DFT results

At the HSE06-D3(BJ)//r2SCAN+rVV10 with a ωB97M-V cluster correction level, the reaction O-AlBr2* + H2O → O-AlBr(OH)* + HBr (co-reactant's ligand exchange; following O-H* + AlBr3 → O-AlBr2* + HBr; the grafted Al is bonded to one O and one OH of the surface) on α-cristobalite SiO2(101) with a single-silanol surface concentration of 4.9 × 10¹⁴ cm⁻² (A_cell = 1.63 nm²) (remark: r2SCAN+rVV10 missed its lab check on barriers; a higher saddle may lie on the way; a lower path may exist; the products lie above the transition state; the saddle covers only part of the step) shows a forward barrier from the adsorbed state of 1.20 eV, an energy of the transition state with respect to the infinitely separated reactants of 0.16 eV and a largest energy rise from any state to any later state along the reaction coordinate, including product desorption of 1.61 eV.